DFT results

With r²SCAN, we obtain for ErAsTe (Pnma, orthorhombic) a formation energy E<sub>f</sub> of the most favorable swap defect between two different elements of 1.16 eV. Calculations on Pt5Ge2 (C2/c) with r²SCAN yield a formation energy E<sub>f</sub> of the most favorable swap defect between two different elements of 1.59 eV. With r²SCAN, we obtain for CsCl-type AgSc a formation energy E<sub>f</sub> of the most favorable swap defect between two different elements of 1.59 eV. With HSE06, we obtain for Cu2ZnSiS4 (Pc) a formation energy E<sub>f</sub> of the most favorable swap defect between two different elements of 0.29 eV. Calculations on Bi<sub>2</sub>CdSr<sub>2</sub> (Cmc2<sub>1</sub>, orthorhombic) with r2SCAN+rVV10 (remark: another defect is cheaper) yield a formation energy E<sub>f</sub> of the most favorable swap defect between two different elements of 1.87 eV. Calculations on Ni<sub>15</sub>VGe<sub>4</sub> (P4/mmm, tetragonal) with r²SCAN yield a formation energy E<sub>f</sub> of the most favorable swap defect between two different elements of 0.15 eV. With r2SCAN+rVV10, we obtain for Na2PbO2 (P-1) a formation energy E<sub>f</sub> of the most favorable swap defect between two different elements of 0.75 eV. With r2SCAN+rVV10, we obtain for ordered GeTe<sub>0.25</sub>Se<sub>0.75</sub> (R3m, rhombohedral) (elements: metals) a formation energy E<sub>f</sub> of the most favorable swap defect between two different elements of 1.19 eV.